At the DFT (r2SCAN) level, neutral interstitial fluorine (F_i) in LiCuAl10O16 [P2/m] (28-atom cell) shows a total magnetization of the cell of 1 Bohr magnetons and a largest on-site spin moment of 0.689 Bohr magnetons.

At the AM05 level, a (001) film of AuNiSn (about 12 Å thick, with Sb for the outermost Sn) (remark: doubtful) shows an average DOS within approximately ±0.2 eV of the Fermi level of 0.782 states/eV per atom.

At the PBE+D3(BJ) level, a sheet of GeCr2SiTe6 [R3] (1 layer) shows a formation energy per atom of -0.07 eV atom⁻¹.

According to DFT (PBE), a CoAgCu(010) slab [P2_1/m] (6.7 Å film) has an electron work function of 4.29 eV.

According to DFT (r2SCAN), a sulfur-on-nitrogen substitution (S_N) (site 5 of 6) in Sc3InGa2N6 [P3m1] (1 in 24) has a ΔE_sub of 1.89 eV.

At the AM05 level, a Ti2CN(10-10) slab [P-3m1] (5.2 Å film) shows an average DOS within approximately ±0.2 eV of the Fermi level of 0.672 states/eV per atom.

According to DFT (PBE), a SrCo2As2(101) slab [I4/mmm] (7.5 Å film) has an average DOS within approximately ±0.2 eV of the Fermi level of 0.570 states/eV per atom and a largest on-site spin moment of 0.000 Bohr magnetons.

According to HSE06@PBE, a HfSiC2(11-20) slab [P3m1] (8.3 Å film) has a calculated energy gap of 1.41 eV.

According to DFT (PBEsol), a bromine-on-sulfur substitution (Br_S) in Hf2SSe3 [P3m1] (1 in 4) (remark: doubtful: it includes the strain energy of another functional's geometry) has a ΔE_sub of 0.31 eV.

At the DFT (PBEsol) level, a sheet of MoSSe [P-3m1] (3 layers) (remark: doubtful) shows a conduction band minimum below the vacuum level of 3.87 eV.

According to DFT (LDA), a neutral missing arsenic atom (v_As) in NaCuAs [P6_3/mmc] (24-atom cell, from the pure elements) (remark: doubtful: the cell, or its vacuum, may be too small for this result) has a defect formation energy of 1.63 eV.

According to DFT (PBEsol), a neutral O interstitial in Sc5InAlN7 [Cm] (28-atom cell, from the pure elements) has a defect formation energy of 0.00 eV.